At the vdW-DF2 level, the (10-10) surface of CoPd (space group P-3m1) (4.5 Å film) shows a magnetic moment of 1.07 Bohr magnetons per atom.

According to DFT (PBEsol), VCo3 (space group I4/mmm, No. 139) has a magnetic moment of 0.50 Bohr magnetons per atom.

According to r2SCAN meta-GGA, the beta-iron monoboride(001) surface (7.9-Å-thick slab) has a magnetic moment of 1.04 Bohr magnetons per atom.

According to DFT-LDA, the fcc cobalt(110) surface (8.7-Å-thick slab) has a magnetic moment of 1.65 Bohr magnetons per atom.

At the WC level, the (110) surface of Fe5Co4Ni (space group P4/mmm) (4.0 Å film) (remark: doubtful) shows a magnetic moment of 2.14 Bohr magnetons per atom.

According to DFT (PBEsol), Co4SiV (space group Pmc2_1, No. 26) has a magnetic moment of 0.18 Bohr magnetons per atom.

According to DFT (PBEsol), a (001) film of NiAs2 (about 9 Å thick, with Fe for the outermost Ni) has a magnetic moment of 0.17 Bohr magnetons per atom.

According to DFT (PBE), a (110) film of HfCoSi (about 8 Å thick (on the ordered crystal's own axes), with Ni for the outermost Co) has a magnetic moment of 0.00 Bohr magnetons per atom.

According to DFT (PBEsol), the RhCo(11-20) surface (space group R-3m, No. 166) (9.1-Å-thick slab) has a magnetic moment of 1.18 Bohr magnetons per atom.

At the r2SCAN meta-GGA level, Fe6AlAsN2 (space group I-42m) shows a magnetic moment of 1.18 Bohr magnetons per atom.

At the LDA (VWN) level, a (001) film of Co2CuAl (about 8 Å thick (on the ordered crystal's own axes)) shows a magnetic moment of 0.54 Bohr magnetons per atom.

At the DFT-LDA level, a (11-20) film of CoAg (about 8 Å thick ({110} on the underlying cubic axes), with Ru for the outermost Ag) shows a magnetic moment of 1.25 Bohr magnetons per atom.